First-principles data

Calculations on the (11-20) Ga2Al2NP3 surface [P3m1] (thickness t = 5.5 Å) with DFT-PBEsol yield an ionization potential of 5.59 eV. With DFT-r2SCAN, we obtain for the (010) InSb2Se surface [P-1] (thickness t = 20.9 Å) an ionization potential of 4.92 eV. With DFT-r2SCAN, we obtain for a (11-20) surface slab of ScInS2 (around 7 Å in thickness, indices relative to the ordered structure's axes, outermost S exchanged for Se) an ionization potential of 4.90 eV. With DFT-r2SCAN, we obtain for the (010) Sr2CdTeO6 surface [C2/m] (thickness t = 11.5 Å) an ionization potential of 6.31 eV. Calculations on the (110) NaO2Cl surface [C2/c] (thickness t = 12.9 Å) with HISS yield an ionization potential of 6.34 eV. Calculations on the (100) K2Sn3Te5 surface [C2/m] (thickness t = 13.6 Å) with DFT-HSE06 yield an ionization potential of 4.05 eV. Calculations on the (100) surface of BaSO4 [Pnma] (4.4 Å film) with DFT-HSE06 yield an ionization potential of 7.75 eV. Calculations on a neutral Te-on-Se antisite in a sheet of Pt3TeS4Se (36-atom cell) with r²SCAN+rVV10 (remark: doubtful) yield an ionization potential of 5.57 eV.